* ReAg2Cl6 (R-3, no. 148): HSE06 with spin-orbit coupling where it matters, at 300 K (remark: without spin-orbit coupling) density-of-states mass of the electrons in HSE06 3.62 mₑ
* B20 RuSi: HSE06 with spin-orbit coupling where it matters, at 300 K density-of-states mass of the electrons in HSE06 12.79 mₑ
* CaHgO2 (R-3m): DFT-HSE06 density-of-states mass of the electrons in HSE06 2.46 mₑ, complexity factor of the electrons in HSE06 6.8, electron mass in HSE06, in the lightest direction 0.50 mₑ, electron mass in HSE06, in the heaviest direction 2.99 mₑ, least vertical distance from the electrons' band to the next, near its edge, in HSE06 2.6 eV, assured complexity factor of the electrons in HSE06 6.8
* tetradymite-type Bi2Te2Se (R-3m): HSE06 with spin-orbit coupling where it matters, at 300 K density-of-states mass of the electrons in HSE06 0.49 mₑ
* Ga4HgAs4S (R3m, no. 160): HSE06 with spin-orbit coupling where it matters, at 300 K density-of-states mass of the electrons in HSE06 0.07 mₑ
* NiMgBr4 (C2/m, no. 12), carriers: electrons: HSE06 with spin-orbit coupling where it matters, at 300 K (remark: without spin-orbit coupling) density-of-states mass of the electrons in HSE06 11.58 mₑ
* α-ZnP2 (P43212, no. 96): HSE06 with spin-orbit coupling where it matters, at 300 K density-of-states mass of the electrons in HSE06 1.73 mₑ
* In4CdI6 (P4/mnc, no. 128): HSE06 with spin-orbit coupling where it matters, at 300 K density-of-states mass of the electrons in HSE06 0.31 mₑ
* Ba2YInSe5 (Cmc21): HSE06 with spin-orbit coupling where it matters, at 300 K density-of-states mass of the electrons in HSE06 0.27 mₑ
* Ga2SiS (I-42d, no. 122): HSE06 with spin-orbit coupling where it matters, at 300 K density-of-states mass of the electrons in HSE06 0.95 mₑ
* Ge2As2Se5 (P-3m1, no. 164): HSE06 with spin-orbit coupling where it matters, at 300 K density-of-states mass of the electrons in HSE06 0.50 mₑ
* In2GeS (I-42d, no. 122): HSE06 with spin-orbit coupling where it matters, at 300 K density-of-states mass of the electrons in HSE06 0.05 mₑ
* defect chalcopyrite In2ZnTe4: HSE06 with spin-orbit coupling where it matters, at 300 K density-of-states mass of the electrons in HSE06 0.15 mₑ
* CaSiTeO6 (P312, no. 149): HSE06 with spin-orbit coupling where it matters, at 300 K density-of-states mass of the electrons in HSE06 0.56 mₑ
* GaZnAgSe3 (Cm, no. 8): HSE06 with spin-orbit coupling where it matters, at 300 K density-of-states mass of the electrons in HSE06 0.13 mₑ
* CuIn2AsTe2 (Cm), carriers: electrons: HSE06 with spin-orbit coupling where it matters, at 300 K density-of-states mass of the electrons in HSE06 0.05 mₑ
* Ga5As3Se3 (Pmm2, no. 25): HSE06 with spin-orbit coupling where it matters, at 300 K density-of-states mass of the electrons in HSE06 0.12 mₑ
* SrTlCl3 (Cmcm, no. 63): HSE06 with spin-orbit coupling where it matters, at 300 K density-of-states mass of the electrons in HSE06 0.62 mₑ
* In2HgO4 (Fd-3m, no. 227): HSE06 with spin-orbit coupling where it matters, at 300 K density-of-states mass of the electrons in HSE06 0.18 mₑ
* open-framework Si (Si24): HSE06 with spin-orbit coupling where it matters, at 300 K density-of-states mass of the electrons in HSE06 1.29 mₑ
* Tl3SiTe3 (P-1): HSE06 with spin-orbit coupling where it matters, at 300 K density-of-states mass of the electrons in HSE06 1.24 mₑ
* Sn3In2S7 (P21/m, no. 11): HSE06 with spin-orbit coupling where it matters, at 300 K density-of-states mass of the electrons in HSE06 1.34 mₑ
* Nb2BiO6F (Imma, no. 74): HSE06 with spin-orbit coupling where it matters, at 300 K density-of-states mass of the electrons in HSE06 0.80 mₑ
* SnF3 (Fm-3m, no. 225): HSE06 with spin-orbit coupling where it matters, at 300 K density-of-states mass of the electrons in HSE06 1.30 mₑ
* GaZnAsS (R3m, no. 160): HSE06 with spin-orbit coupling where it matters, at 300 K density-of-states mass of the electrons in HSE06 0.13 mₑ